Calculated properties

Q: What does PBEsol ΔSCF on r2SCAN+rVV10 geometries give for an F atom (bonded to Al of the surface; one of 2 alike) of reacted ClF3 (split into Cl (on Al and Ni) and 3 × F (on Al)) on bare NiAl(110) (coverage 1.08 per nm²) (remark: its lab check passed, but had no case like this; other products may be lower)?
A: The core-level F 1s binding energy (from the Fermi level, calibrated to one measured line) is 683.38 eV.

Task: estimate the PBEsol ΔSCF on r2SCAN+rVV10 geometries result for an F atom (bonded to B, and to Ti of the surface; one of 2 alike) of intact adsorbed BF3 on bare C54-phase TiSi2(001) (coverage 0.64 per nm²) (remark: its lab check passed, but had no case like this; the thin slab distorts; the surface is metastable, as it has a lower form).
Answer: core-level F 1s binding energy (from the Fermi level, calibrated to one measured line) 686.17 eV